## Cd₁₅Ga₁₆N₁₆O₁₆Sn [P1, triclinic]
HSE06 results
calculated band gap: 1.25 eV

## MgGeTa2Mo2O12 [Cmmm]
r2SCAN+rVV10 results
calculated band gap: 0.22 eV

## GeO₃Rb₂ [Cmc2₁, orthorhombic]
HSE06 results
calculated band gap: 4.63 eV

## GaIn₄Mg₁₀Na₅Te₂₀ [I4̄, tetragonal]
HSE06 results
calculated band gap: 2.69 eV

## Ca₂HgSn [Fm3̄m, cubic]
HSE06 results
calculated band gap: 0.18 eV

## Cs2GeCl4 [P21212]
HSE06 results
calculated band gap: 4.33 eV

## AgCa₇O₁₆Zn₈ [Pmn2₁, orthorhombic]
r2SCANh results
calculated band gap: 1.20 eV

## Be₄CdTe₅ [C2, monoclinic]
DD-RSH-CAM with spin-orbit coupling results
calculated band gap: 2.63 eV